At the transition-state theory on optB88-vdW//r²SCAN+rVV10 level, the reaction MoOCl4 → MoOCl3* + Cl* at a full inhibitor layer of bis(dimethylamino)dimethylsilane (bound by SiMe2(NMe2)2 → SiC4H12N* + C2H6N*; 1.1 per nm²) on clean (100) surface of TiN (10 Pa gas pressure, 1.78 nm² cell) (remark: not checked against measurements; with estimated vibrations) shows an Arrhenius Ea of the reaction from the adsorbed state at 400 °C of 0.86 eV, a base-10 logarithm of the unimolecular rate constant from the adsorbed state in s⁻¹ at 400 °C of 6.7, a log10 of the backward rate constant (s⁻¹) at 400 °C of 12.6 and a lg(rf / s⁻¹) per site, reverse reaction excluded, T = 400 °C of 4.1.